Simulation summary

r2SCAN+rVV10 run on amorphous TiO2 surface with an OH density of 4.1 nm⁻², reaction O-H* + butanal → O-(butanal·H)*, 1.46 nm² cell (remark: not checked against measurements; one patch of a glass that a learned potential made) finished: reaction energy with the products still adsorbed, referenced to the separated reactants = -1.00 eV
ωB97M-V//PBE0-D3(BJ) run on gas-phase reaction W(C2Me2)(CO)5 → W(CO)5 + butyne, C2Me2: 2-butyne, butyne: 2-butyne (remark: this method missed its lab check) finished: bond-breaking enthalpy at 298 K = 131.3 kJ/mol, reaction Gibbs free energy at 298 K and 1 bar = 84 kJ/mol, reaction Gibbs free energy at 500 K and 1 bar = 51 kJ/mol, reaction Gibbs free energy at 700 K and 1 bar = 19 kJ/mol
rev-vdW-DF2//r2SCAN+rVV10 run on F-covered Al(110) at a coverage of 6.7 F atoms/nm², starting from the clean surface, reaction F(g) → F(surface), 0.90 nm² cell (remark: r2SCAN+rVV10 missed its lab check; a rebuilt layer, which a real surface needn't reach) finished: coverage-averaged reaction energy, 0 → this coverage = -5.73 eV
PBEsol on HSE06 geometries run on monoclinic HfO2 (P21/c), interstitial Mo, charge -1, spin 1/2, about C1 symmetry, nucleus: Hf with 7 O at 2.03 to 2.26 Å, 3.59 Å from the atom with the most spin finished: net unpaired spin inside the atomic Voronoi polyhedron = 0.007 electrons